Calculated properties

PBEsol + non-self-consistent spin-orbit coupling on rescaled r²SCAN geometries run on cubic OsSi (Pm-3m, No. 221) finished: DOS_bulk(E_F) = 0.122 states/(eV atom)